According to r2SCAN, cubic hafnium(IV) oxide has a formation enthalpy of -3.79 eV per atom. When HfO2 (phase not stated) is measured, the formation enthalpy is -266 kcal/mol, or -3.84 eV/atom (298 K).